Computed values

Formula & Space group & System & Theory & Remark & Result \\
\hline
Mg2Ti3O8 & P63mc & neutral O vacancy, site 6c at 0.16 0.84 0.27, O-rich & r2SCAN & - & defect formation energy without geometry optimisation 6.34 eV; net moment change 1.9 μB \\
monoclinic ZnC$_4$O$_4$·2H$_2$O & C2/c, no. 15 & V$_{O}^{0}$ center, 8f site at (0.11, 0.13, 1.0), O-rich conditions & r2SCAN & - & defect formation energy without geometry optimisation 6.75 eV; net moment change 0.0 μB \\
cubic ordered CdTe$_{0.75}$Se$_{0.25}$ & P$\bar{4}$3m, no. 215 & V$_{Cd}^{0}$ center, Cd-rich limit & r2SCAN+rVV10 & - & defect formation energy without geometry optimisation 3.27 eV \\
CaMgZnF6 & P-31c & neutral F vacancy, F-rich & r2SCAN & - & defect formation energy without geometry optimisation 6.58 eV; net moment change 1 μB \\
schafarzikite-type zinc antimonite & - & V$_{O}^{0}$ center, 8g (0.18, 0.68, 0.25), oxygen-rich growth & r2SCAN & - & defect formation energy without geometry optimisation 4.11 eV; net moment change 0.0 μB \\
RhZn13 & C2/m & neutral Zn vacancy, site 4i at 0.39 0 0.57, Zn-rich & r2SCAN & - & defect formation energy without geometry optimisation 0.67 eV; net moment change 0.0 μB \\
β-plumbous oxide & - & V$_{O}^{0}$ center, O-rich limit & r2SCAN+rVV10 & - & defect formation energy without geometry optimisation 3.84 eV; net moment change 0.0 μB \\
tetragonal Fe$_3$Co$_4$Al & P4/mmm, no. 123 & V$_{Fe}^{0}$ center, under Fe-rich growth conditions, 1a site at x = 0, y = 0, z = 0 & r2SCAN & ends as Co on Fe's site beside a vacancy of Co & defect formation energy without geometry optimisation 3.02 eV; net moment change -2.3 μB \\
monoclinic Rb$_2$Os$_3$O$_5$Cl$_7$ & C2/c, no. 15 & V$_{O}^{0}$ center, under O-rich growth conditions, 4a site at x = 0, y = 0, z = 0 & r2SCAN & - & defect formation energy without geometry optimisation 4.26 eV; net moment change 2.1 μB \\
monoclinic Ca$_2$Ir$_2$Si & C2/c, no. 15 & V$_{Ca}^{0}$ center, Ca-rich limit & r2SCAN & - & defect formation energy without geometry optimisation 3.17 eV; net moment change 0.0 μB \\
cubic Sc$_3$SnB & Pm$\bar{3}$m, no. 221 & V$_{Sn}^{0}$ center, Sn-rich limit & r2SCAN & - & defect formation energy without geometry optimisation 4.80 eV; net moment change 0.0 μB \\
orthorhombic ordered MgSe$_{0.8}$S$_{0.2}$ & Immm, no. 71 & V$_{Se}^{0}$ center, Wyckoff position 4j (0.5, 0, 0.3), Se-rich limit & r2SCAN & - & defect formation energy without geometry optimisation 4.55 eV; net moment change 0.0 μB \\